PBEsol on HSE06 geometries gives Se on O's site in InGaZnO4 (P2/m) (Ga and Zn ordered in rows, charge +1, spin 1/2, on the O site with 2 Ga and 2 Zn at a mean 2.03 Å, about Cs symmetry, nucleus: Ga with 3 O at 1.81 to 1.88 Å and 1 Se at 2.33 Å, 2.33 Å from the atom with the most spin, mean of 2 alike) (remark: this charge is never the stable one; the sign means little, as η is near 1) a quadrupole coupling eQVzz/h of ⁶⁹Ga of 27.2 MHz.
PBEsol on HSE06 geometries predicts that a N interstitial (Nᵢ) in wurtzite gallium mononitride (P6₃mc) (charge +1, spin 1, about Cs symmetry, nucleus: Ga with 4 N at 1.96 Å, 2.91 Å from the atom with the most spin) has a quadrupole coupling eQVzz/h of ⁶⁹Ga of 2.36 MHz and a net spin on the atom (in its Voronoi cell) of 0.004 electrons.
DD-PBE0 on HSE06 geometries gives Zn on Ga's site in β-Ga2O3 (C2/m) (charge +1, spin 1, on the Ga site with 4 O at a mean 1.84 Å, about Cs symmetry, nucleus: Ga with 4 O at 1.81 to 1.91 Å, 1.91 Å from the atom with the most spin, mean of 2 alike) a quadrupole coupling eQVzz/h of ⁶⁹Ga of 31.3 MHz and a net spin on the atom (in its Voronoi cell) of -0.006 electrons.